DFT results

According to r2SCAN+SOC, AgHg2AlTe4 (#121) (remark: The undoped crystal's own electrons and holes change the coefficient by 10 μV/K or more up to 10¹⁸ per cm³ at 600 K and up to 10¹⁹ at 900 K, and the second set's often at heavier doping and lower temperature too. Those values, of which some even have their sign reversed, hang on the gap, and on giving electrons and holes the same relaxation time. r2SCAN usually makes a gap too narrow. HSE06 gives these bands a gap of 0.74 eV) has a undoped Seebeck coefficient (a, 300 K) of -484 μV/K, a undoped Seebeck coefficient (a, 600 K) of -235 μV/K, a undoped Seebeck coefficient (a, 900 K) of -168 μV/K, a undoped Seebeck coefficient (c, 300 K) of -453 μV/K, a undoped Seebeck coefficient (c, 600 K) of -212 μV/K and a undoped Seebeck coefficient (c, 900 K) of -145 μV/K. At the r2SCAN+U and HSE06 level, Cu2Co(AsO4)2 (#2) shows an electronic permittivity of 3.57, an ionic permittivity of 5.67, a refractive index of 1.89, a birefringence of 0.144, a reflectance below the gap of 0.095 and an electronic polarisability of 17.0 Å³ per formula unit.